- V(001)/P4mm-BaTiO3(001)/V(001) junction in short circuit, 16 cation planes thick, ending in TiO2 below and BaO above, bcc V strained to fit the film, abrupt single-domain model, polarized away from the top interface, reached by spontaneous reversal from the opposite polarity, at the interface that the polarization points toward: r2SCAN+rVV10 (remark: not checked against measurements; the electrode is strained by up to 5.9%) areal density of Ba(film)–V(electrode) contacts 25.4 per nm², min. contact length (film Ba to electrode V) 4.40 Å, avg. contact length, film Ba to electrode V 4.40 Å